We ran r2SCAN on MnCoAl2 (I4/mmm) and found that its modulus of elasticity in shear is 84 GPa and its Young modulus is 210 GPa.

When MnAuB (Cmcm) is calculated with r2SCAN, the magnetic moment per atom is 0.00 Bohr magnetons per atom.

We ran r2SCAN on the (0001) surface plane of Zr3Bi2N2 (R-3m) (remark: on (0001), nearest to Bi) and found that its r2SCAN H2(g) dissociative chemisorption barrier is 3.06 eV and its energy of the H2 dissociation transition state with the r2SCAN functional is 3.06 eV.

When chalcopyrite-type ZnGeP2 (gap: own, wavelength: 589, thickness: 500) is calculated with r2SCAN, the calculated blueshift of the optical absorption onset from the electronic band gap is 0.54 eV, the calculated Kane energy E_P of the lowest direct interband transition is 0.00 eV, the refractive index n (λ = 589 nm) is 4.04 and the optical anisotropy Δn (589 nm) is 0.075. Experimentally, it has a refractive index of 3.09 (chalcopyrite) and a size of the birefringence of 0.04 (at 10600 nm).

We ran r2SCAN on Co2ZrO6 (Pbcn) (remark: the magnetic order is undecided) and found that its largest atomic magnetic moment is 0.56 μ_B, its μ_0M is 0.28 T and its energy of the lowest non-ferromagnetic order relative to the ferromagnetic state is 1 meV per magnetic atom.

When Ag_i in Hg3Te2Se (C2) is calculated with r²SCAN+rVV10, the change in cell volume induced by one extra silver atom is 7.8 Å³ and the change in total magnetic moment of the cell on adding one Ag atom is 0.00 μ_B.

We ran HSE06 on KNbS2 (P63/mmc) and found that its calculated direct gap E_g^dir is 1.49 eV and its calculated band gap with SOC is 1.09 eV.

We ran a learned potential, on slabs that it relaxed and DFT didn't on CsMg2RhSb3O11(OH) (P-1) (face: (0 0 1)) and found that its area-weighted surface energy of the Wulff shape (MLIP-relaxed slabs, no DFT relaxation) is 1.03 J m-2, its relative area of the predominant {hkl} family on the equilibrium crystal shape (ECS), from MLIP-optimized slabs without DFT reoptimization is 29 %, its equilibrium crystal shape (ECS) flatness (slabs relaxed by ML potential, not DFT) is 1.06, its elongation of the equilibrium crystal shape from slabs relaxed with a machine-learned potential rather than DFT is 1.72, its Wulff shape sphericity (MLIP-relaxed slabs, no DFT relaxation) is 0.87 and its {001} contribution to the surface area of the equilibrium crystal shape (ECS), from slabs optimized with an ML potential rather than DFT is 0.00 %.